Simulation summary

formula, space group, case, method, result
Pb7MnSn8Te16, Cm, -, DFT-r2SCAN, highest magnetic moment on any atom 4.53 μB; J_s 0.00 T; energy gain of the FM state over the most stable alternative spin configuration -5 meV per magnetic atom
Mn3Os2Si3, P63/mcm, -, DFT-r2SCAN, cell volume per atom 13.8 Å³ per atom
CaY2Ge4O12, Cmme, -, DFT-HSE06, calculated direct gap E_g^dir 5.27 eV; calculated E_g^SOC 5.27 eV; calculated density 4.57 g/cm3; decomposition energy ΔE_d (compound minus competing phases) 0 meV atom⁻¹
ScPt8, I4/mmm, -, DFT-r2SCAN, formation energy -0.52 eV/atom
InV2O6, C2/m, -, DFT-HSE06, calculated direct gap E_g^dir 2.51 eV; calculated density 5.02 g/cm3; decomposition energy ΔE_d (compound minus competing phases) 53 meV atom⁻¹
ThHfZr2C4, R3m, -, DFT-r2SCAN, cell volume per atom 14.3 Å³ per atom
iridium(IV) oxide (IrO2), P4_2/mnm, (110) face, r²SCAN+rVV10, WF 6.04 eV
MnP-type molybdenum monoarsenide, Pnma, -, DFT-PBEsol, average surface energy of the equilibrium crystal shape 1.47 J m⁻²; dominant facet family's share of the equilibrium crystal shape (ECS) area 50 %; Wulff shape flatness 1.08; elongation of the Wulff shape 1.03; particle sphericity from the Wulff construction 0.90; nanoparticle formation energy (size 5 nm) -0.093 eV/atom